r2SCAN gives neutral interstitial C in tetragonal Pd4Pt4Fe (I4/mmm) (27-atom supercell, referenced to the pure elements) (remark: doubtful: it includes the strain energy of another functional's geometry) an energy of formation of 1.93 eV.
AM05 predicts that a neutral As vacancy defect (next to 1 Al and 3 Ga) in trigonal Al2GaAs3 (P3m1) (24-atom supercell, referenced to the pure elements) (remark: doubtful: it includes the strain energy of another functional's geometry) has an energy of formation of 3.13 eV.
PBEsol gives neutral interstitial B in rhombohedral Zn2AgBa (R-3m) (32-atom supercell, referenced to the pure elements) an energy of formation of 1.74 eV.
LDA predicts that a neutral Mg vacancy in MgIrRhAl (F-43m) (32-atom cell, from the pure elements) (remark: doubtful: it includes the strain energy of another functional's geometry) has an energy of formation of 3.41 eV.
HSE06 predicts that a neutral Ni vacancy defect (site 2 of 2) in trigonal In5AgNi2Pd2 (P3m1) (30-atom supercell, referenced to the pure elements) (remark: doubtful: it includes the strain energy of another functional's geometry) has an energy of formation of 0.46 eV.
r2SCAN gives a neutral Nb-on-Co antisite (next to 1 Co, 4 Nb and 7 Ru) in Nb3Ru5Co2Ag2 (Pm) (24-atom cell, from the pure elements) (remark: doubtful) an energy of formation of 0.44 eV.
PBEsol gives a neutral Ta vacancy in a sheet of NiTa2S6 (27-atom cell, from the pure elements) an energy of formation of 6.31 eV.
r2SCAN gives a neutral Ba vacancy defect (12-fold site) in monoclinic Sn3Al2Ba3 (P2_1/m) (32-atom supercell, referenced to the pure elements) an energy of formation of 2.41 eV.
HSE06 gives neutral interstitial Li in rhombohedral YSr2AsO6 (R-3) (30-atom supercell, referenced to the pure elements) (remark: doubtful: it includes the strain energy of another functional's geometry) an energy of formation of 2.44 eV.
HSE06 predicts that a neutral Pd vacancy defect (site 1 of 4) in tetragonal BiAl2Pd9 (P4/mmm) (48-atom supercell, referenced to the pure elements) (remark: doubtful: it includes the strain energy of another functional's geometry) has an energy of formation of 0.94 eV.
r2SCAN gives neutral interstitial C in orthorhombic AuPd2Ca3 (Cmmm) (24-atom supercell, referenced to the pure elements) an energy of formation of 1.85 eV.
r2SCAN gives a neutral Ga-on-Li antisite in LiZn2GaSe4 (I-42m) (40-atom cell, from the pure elements) an energy of formation of 3.55 eV.